Ni₂LaSi₃ (space group I4/mmm)
functional: r2SCAN
states at the Fermi level per eV per atom of its element (La 5d): 0.71
states at the Fermi level per eV per atom of its element (La 4f): 0.086
states at the Fermi level per eV per atom of its element (Ni 3d): 0.52
states at the Fermi level per eV per atom of its element (Si 3p): 0.30

Sn₁₂MgLa₄ (space group Im3̄m)
functional: r2SCAN
states at the Fermi level per eV per atom of its element (La 5d): 0.38
states at the Fermi level per eV per atom of its element (La 4f): 0.18
states at the Fermi level per eV per atom of its element (Sn 5s): 0.068
states at the Fermi level per eV per atom of its element (Sn 5p): 0.35

RhCoFe₆ (space group P4/mmm)
functional: r2SCAN
states at the Fermi level per eV per atom of its element (Fe 3d): 0.26
states at the Fermi level per eV per atom of its element (Co 3d): 0.26
states at the Fermi level per eV per atom of its element (Rh 4d): 0.23

Sn₂NiMg (space group Cmcm)
functional: r2SCAN
states at the Fermi level per eV per atom of its element (Ni 3d): 0.45
states at the Fermi level per eV per atom of its element (Sn 5s): 0.13
states at the Fermi level per eV per atom of its element (Sn 5p): 0.26

Al₂Au₇Cu₃ (space group P1̄)
functional: r2SCAN
states at the Fermi level per eV per atom of its element (Cu 3d): 0.091
states at the Fermi level per eV per atom of its element (Au 5d): 0.071
states at the Fermi level per eV per atom of its element (Al 3p): 0.40

AlAg₅Mg₆ (space group Immm)
functional: r2SCAN
states at the Fermi level per eV per atom of its element (Ag 4d): 0.024
states at the Fermi level per eV per atom of its element (Al 3p): 0.44

AlInZn₂La (space group I4̄m2)
functional: r2SCAN
states at the Fermi level per eV per atom of its element (La 5d): 0.62
states at the Fermi level per eV per atom of its element (La 4f): 0.073
states at the Fermi level per eV per atom of its element (Zn 3d): 0.009
states at the Fermi level per eV per atom of its element (In 5s): 0.022
states at the Fermi level per eV per atom of its element (In 5p): 0.22
states at the Fermi level per eV per atom of its element (Al 3p): 0.22

Ga₃Zr₅S (space group P6₃/mcm)
functional: r2SCAN
states at the Fermi level per eV per atom of its element (Zr 4d): 0.91
states at the Fermi level per eV per atom of its element (Ga 4s): 0.005
states at the Fermi level per eV per atom of its element (Ga 4p): 0.17
states at the Fermi level per eV per atom of its element (S 3p): 0.076